DFT results

formula  symmetry  theory  result
Cd₂PdF₈  C2/m  r2SCAN  distance to the next valence band 0.02 eV
NbTeBr₃  P2/c  r2SCAN+rVV10  mean Bader charge (Nb) 1.64 e; mean Bader charge (Te) -0.06 e; mean Bader charge (Br) -0.52 e
CsUSe₂F  P2₁/m  HSE06  computed least direct gap 2.58 eV
C11H10BrNO2  P21  r2SCAN+rVV10  mean electron effective mass 5.20 m_e
Ti₃Nb₃Sb₂  R32  r2SCAN  reflectance (450 nm) 53 %; reflectance (550 nm) 57 %; reflectance (633 nm) 57 %; reflectance (650 nm) 57 %
Hf₃Sn  Pm3̄m  r2SCAN  computed band gap 0.00 eV
CsErCdTe₃  Cmcm  r2SCAN+rVV10  electron density of states mass 0.83 m_e; effective density of conduction states at 300 K 1.9e+19 per cm³; distance to the next conduction band 0.19 eV; hole mass 0.49 m_e; hole density of states mass 0.73 m_e; effective density of valence states at 300 K 1.6e+19 per cm³
PtZn2  Pnma  r2SCAN  mean Bader basin volume (Pt) 19.6 Å³; mean Bader basin volume (Zn) 11.5 Å³
YSc₄Sb₅  Immm  r2SCAN+rVV10  unscreened plasma energy of free electrons 2.60 eV; lowest plasmon 15.46 eV; sunlight absorbed by an opaque piece 56 %; daylight through a 10 nm film 30 %; width of hyperbolic range 0.00 eV; mean interband ε2 from 800 to 2500 nm 11
RuIr₂Ga₄  I4/mmm  r2SCAN  shear modulus 85.4 GPa; Young's modulus 224 GPa; Poisson ratio 0.31; density 12 g/cm³; hydrostatic bulk modulus 197 GPa; universal anisotropy index 0.06
Sr₆ScGa(BO₃)₆  R3̄  r2SCAN shifted to the HSE06 gap  onset of direct absorption at 1 per μm 6.84 eV; computed onset above band gap 0.11 eV; onset of direct absorption at 10 per μm 7.02 eV; direct absorption at 589 nm 0.00 per μm; efficiency of an ideal solar cell 0.5 μm thick by direct absorption 0.0 %
Ca2CuZn  P4/mmm  r2SCAN  interband ε2 (3 eV) 7.4; interband ε2 (5 eV) 3.6
K₃UBr₆  P2₁/c  r2SCAN+U  nearest neighbours (U–Br) 2.92 Å; nearest neighbours (K–Br) 3.20 Å
SrMg₂  Imma  r2SCAN  colour CIELAB (L*) 90; colour CIELAB (a*) 1; colour CIELAB (b*) 5; colour CIELAB (C*) 5
Zr₃PtAl₃Si₂  P6̄2m  r2SCAN  mean interband ε2 from 800 to 2500 nm 31
Mg2Zr  I4/mmm  r2SCAN  elastic constant (C11) 115 GPa; elastic constant (C12) 24.2 GPa; elastic constant (C13) 42.1 GPa; elastic constant (C33) 74.6 GPa; elastic constant (C44) 66.6 GPa; elastic constant (C66) 26.6 GPa